Computed values

Within r²SCAN+rVV10, InSiSe3 (space group R-3) is found to have a magnetic moment of 0.00 μB per atom.